According to DFT-HSE06, Mn₅HfO₆ (space group P6̄, #174) (remark: not the ground state) has a formation energy per atom of -1.90 eV/atom. At the PET-OMat-S+D3(BJ) (machine-learned potential) level, AlKSe₂ (space group C2/c, #15) shows a formation energy per atom of -1.13 eV/atom. According to DFT-PBEsol, Hf4Ag3AuCu16 (space group P-43m) has a formation energy per atom of -0.20 eV/atom. According to DFT-PBEsol, SnHgMg2S3Te (space group Imm2) has a formation energy per atom of -0.71 eV/atom. At the r2SCAN+SOC level, Ba2PtSi (space group Amm2) (remark: doubtful: it includes the strain energy of another functional's geometry) shows a formation energy per atom of -0.74 eV/atom. According to optB88-vdW, AgSr₈ (space group I4/mmm, #139) (remark: doubtful: it includes the strain energy of another functional's geometry) has a formation energy per atom of 0.00 eV/atom. At the DFT (LDA) level, Mo₂V (space group I4/mmm, #139) (remark: doubtful: it includes the strain energy of another functional's geometry) shows a formation energy per atom of -0.12 eV/atom. At the DFT-PBEsol level, ordered Ga₀.₈Al₀.₂As₀.₁P₀.₁Sb₀.₈ (space group Cm, #8) shows a formation energy per atom of -0.13 eV/atom. According to DFT-HSE06, a sheet of PdNb2S2Se4 (space group C2/m) (1 layer) (remark: doubtful: it includes the strain energy of another functional's geometry) has a formation energy per atom of -0.88 eV/atom. According to MACE-MPA-0 (machine-learned potential), Pb₂Rb₂KCl₈ (space group P1̄, #2) (remark: doubtful) has a formation energy per atom of -1.58 eV/atom. According to DFT-r2SCAN, Ba7CaPb16 (space group Pm) has a formation energy per atom of -0.60 eV/atom. At the rev-vdW-DF2 level, SnGeO₃ (space group Cmcm, #63) shows a formation energy per atom of -1.53 eV/atom. At the DFT (LDA) level, Cr3Mn4 (space group I4/mmm) (remark: doubtful: it includes the strain energy of another functional's geometry) shows a formation energy per atom of 0.06 eV/atom. According to SevenNet-0 (machine-learned potential), TlAgGeF₆ (space group P312, #149) has a formation energy per atom of -2.03 eV/atom. At the SevenNet-0 (machine-learned potential) level, ordered Cd₀.₈Mg₀.₂S₀.₆Te₀.₂Se₀.₂ (space group Cm, #8) shows a formation energy per atom of -0.71 eV/atom. According to DFT-PBEsol, Cu2Co2Cl6IBr (space group P1) has a formation energy per atom of -0.52 eV/atom. At the DFT-PBEsol level, ZrGd₂O₅ (space group Cmcm, #63) shows a formation energy per atom of -3.51 eV/atom. At the DFT-PBEsol level, ZnAgHf (space group I4mm, #107) shows a formation energy per atom of -0.09 eV/atom. According to PET-OMAD-S (machine-learned potential), ordered Cd₀.₇₅Mg₀.₁₂₅Zn₀.₁₂₅S₀.₇₅Se₀.₂₅ (space group Fmm2, #42) has a formation energy per atom of -0.73 eV/atom. According to DFT-HSE06, HfTi2Ga2 (space group P4/mbm) (remark: doubtful: it includes the strain energy of another functional's geometry) has a formation energy per atom of -0.45 eV/atom. At the DFT (LDA) level, SnTl₂FCl₅ (space group I4mm, #107) (remark: doubtful: it includes the strain energy of another functional's geometry) shows a formation energy per atom of -1.34 eV/atom. According to MACE-MPA-0+D3(BJ) (machine-learned potential), a sheet of ordered W₀.₅Mo₀.₅SeTe (space group Cm, #8) (1-layer-thick film) has a formation energy per atom of -0.30 eV/atom. According to DFT-HSE06, PtSbAs (space group P2₁/c, #14) (remark: doubtful: it includes the strain energy of another functional's geometry) has a formation energy per atom of -0.60 eV/atom. According to PET-OMat-S (machine-learned potential), Ta2Mo3CrN6 (space group C2/m) has a formation energy per atom of -0.65 eV/atom. According to DFT-r2SCAN, AgGaP2S6 (space group C2) (remark: doubtful: it includes the strain energy of another functional's geometry) has a formation energy per atom of -0.41 eV/atom. At the DFT-PBEsol level, In₃Rh₂Sc₃ (space group P6̄2m, #189) shows a formation energy per atom of -0.70 eV/atom. According to MACE-MPA-0 (machine-learned potential), NiLaGe (space group P4/nmm, #129) has a formation energy per atom of -0.69 eV/atom. According to SevenNet-l3i5 (machine-learned potential), NbTa₆ (space group C2/m, #12) has a formation energy per atom of 0.00 eV/atom. At the DFT (LDA) level, YRhAu2 (space group I-4m2) (remark: doubtful: it includes the strain energy of another functional's geometry) shows a formation energy per atom of -0.63 eV/atom. At the DFT-HSE06 level, MgCu9Sn2 (space group R-3m) shows a formation energy per atom of -0.01 eV/atom. At the PET-OMat-S (machine-learned potential) level, Pt5Ga3 (space group Pbam) shows a formation energy per atom of -0.55 eV/atom. According to WC, ZnSiO₃ (space group Pnma, #62) (remark: doubtful: it includes the strain energy of another functional's geometry) has a formation energy per atom of -2.18 eV/atom. In experiments on ZnSiO3 (phase not stated), the formation enthalpy is -294.6 kcal/mol, or -2.555 eV/atom (298 K).